Computed values

Ta3Co5 (Cmmm, orthorhombic) by DFT-PBEsol => atomic volume 13 Å3/atom
Hf5CN4 (C2/m, monoclinic), (100) slab, t_film = 4.6 Å by r2SCAN+SOC (remark: doubtful) => density of states N(E) averaged over approximately EF ± 0.2 eV 0.387 states/eV per atom
RhCu4Al5 (P4/m), (110) surface, 18.6 Å film by MACE-MPA-0 (machine-learned potential) => γ_surf 1.4 J/m^2
antifluorite dilithium oxide, (110) slab, t_film = 14.6 Å by DFT-HSE06 => EA 1.1 eV
MnCr2TeO8 (Cmmm, orthorhombic) by MACE-MPA-0 (machine-learned potential) (remark: not the ground state) => atomic volume 11 Å3/atom
Mg2In3 (R-3m), neutral In vacancy (next to 6 In and 6 Mg), 35-atom cell, In-rich by DFT-r2SCAN => formation enthalpy 1.0 eV
Mg3La3AuIn2 (P-62m), (10-10) surface, 19.9 Å film by DFT-r2SCAN => density of states N(E) averaged over approximately EF ± 0.2 eV 0.954 states/eV per atom
W2RuSe4 (P-1), P substituting for Se (site 3 of 4), 1 in 16 by r2SCAN+D3(BJ)+SOC (remark: doubtful: it includes the strain energy of another functional's geometry) => substitution energy E_sub 1.5 eV
scheelite-type strontium molybdate(VI), sodium-on-strontium substitution (Na_Sr), on 1 of 8 sublattice sites by DD-r2SCANH (remark: doubtful: a hybrid seldom loses a moment, so this one has probably kept a false state from its start) => calculated maximum gap around the Fermi energy 5.742 eV, calculated energy of the lowest unoccupied state relative to the highest occupied state 0.000 eV, total spin magnetic moment of the cell 0.000 μB, maximum site-projected spin moment 0.000 μB
MgHg2STeSe (Cm, monoclinic) by MACE-MPA-0 (machine-learned potential) => arithmetic mean of the Voigt and Reuss shear moduli 12.00 GPa, polycrystalline Young's modulus (Hill) 32.18 GPa, highest Γ-point phonon frequency of the simulation cell 254.9 cm⁻¹, ΔH_mix relative to MgHg2STe2 (P3m1) and MgHg2SSe2 (P3m1) 2.427 meV atom⁻¹, ν (Hill average) 0.341, longitudinal wave velocity of the polycrystalline aggregate 2.863 km/s
Pt2NiAgAl6 (P3m1, trigonal), (11-20) slab, t_film = 4.2 Å by DFT-PBEsol => WF 4.7 eV
Zr3SiO8 (I-42m, tetragonal), neutral zirconium vacancy defect (Vac_Zr) (4-fold site), 24 atoms per supercell by optB86b-vdW => total spin magnetic moment of the cell 4 μB, maximum site-projected spin moment 0.595 μB
MgCd5Y8Ag2 (I4/mmm, tetragonal) by PET-MAD-S 1.6 (machine-learned potential) => B0 60 GPa
BaScAu (P4/nmm, tetragonal) by DFT-HSE06 => density of states N(E) averaged over approximately EF ± 0.4 eV 1.111 states/eV per atom
HfZrGe2As2 (P4mm, tetragonal), phosphorus-on-arsenic substitution (P_As) (5-fold site), on 1 of 8 sublattice sites by SCAN+rVV10 => substitution energy E_sub -0.1 eV
HfSnO4 (P2/c), (001) surface, 10.5 Å film by DFT-PBEsol => EA 4.4 eV
Nb6VPd (I4/mmm), (100) surface, 6.9 Å film by optB88-vdW => WF 4.6 eV
Sr2CrReO6 (Fm-3m) by LDA+U (remark: doubtful) => density of states N(E) averaged over approximately EF ± 0.4 eV 0.266 states/eV per atom, spin polarization near the Fermi level -68.18 %, maximum site-projected spin moment 2.615 μB
Eu2OI2 (Ibam, orthorhombic), fluorine-on-oxygen substitution (F_O), on 1 of 6 sublattice sites by SOGGA (remark: doubtful) => total spin magnetic moment of the cell 84.67 μB, maximum site-projected spin moment 6.673 μB
TiNb5 (Cmmm, orthorhombic), (100) slab, t_film = 4.6 Å by DFT-r2SCAN => WF 4.4 eV
D024 TiPd3, vanadium-on-titanium substitution (site 2 of 2), on 1 of 12 sublattice sites by DFT-PBEsol => density of states N(E) averaged over approximately EF ± 0.4 eV 0.469 states/eV per atom, spin polarization near the Fermi level 23.90 %, total spin magnetic moment of the cell 1.826 μB, maximum site-projected spin moment 1.497 μB
Y2ZrP3 (I4/mmm, tetragonal), (100) slab, t_film = 9.7 Å by vdW-DF3-opt1 => WF 3.9 eV
Zr4C3P (R-3m, rhombohedral), (11-20) slab, t_film = 8.4 Å by vdW-DF-cx => WF 3.4 eV
ZrAuGa2 (P4/mmm, tetragonal), neutral gallium vacancy defect (Vac_Ga), 32-atom simulation cell, with respect to the elemental phases by DFT-r2SCAN => formation enthalpy 1.5 eV
Sr2CuNi3Sb4 (C222, orthorhombic) by DFT-HSE06 => density of states N(E) averaged over approximately EF ± 0.4 eV 0.385 states/eV per atom
RbBr2Cl (Cm, monoclinic), (010) slab, t_film = 12.8 Å by DFT (LDA) (remark: doubtful: it includes the strain energy of another functional's geometry) => γ_surf 0.1 J/m^2
RhNi3 (I4/mmm, tetragonal), (100) slab, t_film = 5.3 Å by PBEsol+DMFT => maximum PM-phase persistent d-shell moment 0.575 μB, largest unscreened (instantaneous) d-shell local moment 1.241 μB, quasiparticle mass enhancement 2.317
Fe3Co4 (R3m, rhombohedral) by DFT-PBEsol => cell parameter a 3.944 angstrom, unit cell dimension c 16.90 angstrom
Nb4W3 (P1, triclinic) by DFT-HSE06 => density of states N(E) averaged over approximately EF ± 0.4 eV 0.688 states/eV per atom
Cd2Zn3STe4 (R3m, rhombohedral), (11-20) slab, t_film = 4.3 Å by DFT-HSE06 => calculated band gap Eg 3.1 eV
Cs2CdS2 (Ibam, orthorhombic), chlorine-on-sulfur substitution (Cl_S), on 1 of 12 sublattice sites by HISS => calculated maximum gap around the Fermi energy 1.846 eV, calculated energy of the lowest unoccupied state relative to the highest occupied state 1.131 eV, total spin magnetic moment of the cell 1 μB, maximum site-projected spin moment 0.180 μB
ScCr2Te4 (C2/m, monoclinic), (001) slab, t_film = 6.1 Å by DFT-PBEsol => density of states N(E) averaged over approximately EF ± 0.2 eV 0.834 states/eV per atom, spin polarization near the Fermi level 8.20 %, maximum site-projected spin moment 0.895 μB